Compound & Symmetry & Functional & Result \\
\hline
HfFe$_{2}$P$_{2}$ & P-3m1 & r2SCAN & net moment 0.00 μB per atom \\
CoNi2CuAl4 & R-3m & r2SCAN & mean Bader charge (Co) -1.97 e; mean Bader charge (Ni) -1.98 e; mean Bader charge (Cu) -1.40 e; mean Bader charge (Al) 1.83 e \\
LiCr$_{2}$F$_{6}$ & Pc & r²SCAN+U shifted to the HSE06 gap & calculated onset above band gap 0.03 eV; onset of direct absorption at 10 per μm 2.66 eV; direct absorption at 589 nm 0.00 per μm; efficiency of an ideal solar cell 0.5 μm thick by direct absorption 8.6 % \\
Ba$_{4}$Sm$_{4}$Zn$_{3}$PtO$_{15}$ & P6$_{3}$mc & r2SCAN & mean Bader basin volume (Ba) 22.7 Å³; mean Bader basin volume (Sm) 15.0 Å³; mean Bader basin volume (Zn) 10.6 Å³; mean Bader basin volume (Pt) 11.6 Å³; mean Bader basin volume (O) 13.5 Å³ \\
Na2SrCeO4 & P2/m & HSE06 & calculated least direct gap 4.18 eV; calculated band gap with spin-orbit coupling 4.04 eV \\
YPS & Pnma & r2SCAN & nearest neighbours (P–P) 2.32 Å; nearest neighbours (Y–S) 2.77 Å \\
K6LiFe24S26Cl & Pmm2 & HSE06 & calculated band gap 1.54 eV \\
NaLi$_{2}$AuO$_{2}$ & Pnnm & HSE06 & calculated band gap 3.60 eV \\
NbVB$_{2}$ & Amm2 & r2SCAN & energy of formation -0.83 eV per atom \\
Ca$_{2}$Mn$_{12}$As$_{7}$ & P-6 & r2SCAN & volume 16.7 Å³ per atom \\
Fr$_{2}$RbZnF$_{6}$ & Fm-3m & r2SCAN & nearest neighbours (Zn–F) 1.95 Å; nearest neighbours (Rb–F) 2.68 Å; nearest neighbours (Fr–F) 3.29 Å \\
AgCu$_{2}$SiSe$_{4}$ & I-42m & r2SCAN & resistivity times mean free path along worst axis 28.2 ×10⁻¹⁶ Ω m² \\